First-principles data

With TM, we obtain for Sr4SbTe2Cl (space group I4/mmm, #139) (+1.2% (100) biaxial strain) an elastic strain energy of 2.413 meV atom⁻¹ and a mean in-plane stress (negative in compression) of 0.945 GPa.
Calculations on CsGeO6I (space group P312) with MS0 yield a calculated band gap of 3.1 eV.
Calculations on YScTi (space group I4mm, #107) (same cell size and shape as YScZr) with HSE06 yield a calculated band gap of 0.0 eV.
With PBEsol, we obtain for Y2TaVO8 (space group I-4m2) a largest normal-mode wavenumber at the simulation cell's Brillouin-zone center of 926.6 cm⁻¹, an alloy formation enthalpy from the I41/amd parent compounds YVO4 and YTaO4 of 2.167 meV atom⁻¹, a hole conductivity effective mass (directional harmonic mean) of 7.361 m₀, an arithmetic mean of the Voigt and Reuss shear moduli of 46.30 GPa, an aggregate Young's modulus Y (VRH) of 125.0 GPa and a Poisson's ratio from the Hill-averaged bulk and shear moduli of 0.350.
Calculations on BaSr (space group P-3m1, #164) with LDA yield a V/N of 51 Å³ per atom.
Calculations on Na2SnGeCl6 (space group R3, #146) with HSE06 yield a min. optical phonon freq. at Γ (imag. as negative) of 37.09 cm⁻¹.
With HSE06, we obtain for RaAlInTe4 (space group I222, #23) (+2.4% [100] uniaxial strain) a calculated Eg^dir of 2.234 eV, an elastic strain energy of 3.213 meV atom⁻¹ and a uniaxial stress σ (positive in tension) of 1.109 GPa.
With PBEsol+DMFT, we obtain for MoGeO2 (space group C2/m, #12) (-3% (010) biaxial strain, out-of-plane dimension fixed) a largest lasting magnetic moment of any d shell in the paramagnetic regime of 0.102 μB, a highest instantaneous on-site magnetic moment of the d electrons of 1.618 μB and a ratio of the quasiparticle effective mass to the band mass of 1.111.